B3LYP-D4/C-PCM gives the second TS in HCl-induced cleavage of the Zr-O bond of ZrF₃-OSi(OH)₃ in water (cluster model of an Zr silicate) (3 further explicit waters, etchant at 1 mol/L, its parts already together, a path on which the metal first binds the new group; at this point: H transfer) a Zr-O bond distance (bond to the leaving group) of 2.181 Å and an abs(ν_imag) of 437 cm^-1.
B3LYP-D4/C-PCM predicts that the first transition state in the aqueous cleavage of the Zr-O bond of Zr(OH)3-OZr(OH)3 (a cluster model of ZrO2) by HO2⁻ (keeping its O-O bond) (3 further explicit waters, etchant at 1 mol/L, a path on which the metal first binds the new group; at this point: Zr-O forms) has a Zr-O bond distance (bond to the leaving group) of 2.149 Å, an abs(ν_imag) of 122 cm^-1, a Zr···O distance for the bond being formed of 3.097 Å and a bond angle between the attacking and departing groups of 72 deg.
B3LYP-D4/C-PCM predicts that the fourth transition state in the aqueous cleavage of the Zr-O bond of ZrF3-OSi(OH)3 (a cluster model of a silicate of Zr) by HF2⁻ (3 further explicit waters, etchant at 1 mol/L, a path on which the metal first binds the new group; at this point: Zr-O breaks) has a Zr-O bond distance (bond to the leaving group) of 2.769 Å and an abs(ν_imag) of 69 cm^-1.